DFT results

[r2SCAN] Ba3Zn9Ga2 (Immm): real part of the dielectric function at 633 nm = -6.8, imaginary permittivity ε″ at 633 nm = 17
[r2SCAN] NiRuP (P4/nmm): real part of the dielectric function at 633 nm = -2.1, imaginary permittivity ε″ at 633 nm = 20
[r2SCAN] MgHf8 (I4/mmm): real part of the dielectric function at 633 nm = -4.7, imaginary permittivity ε″ at 633 nm = 19
[r2SCAN] Ti6CoSe2 (P-62m): real part of the dielectric function at 633 nm = -4.0, imaginary permittivity ε″ at 633 nm = 25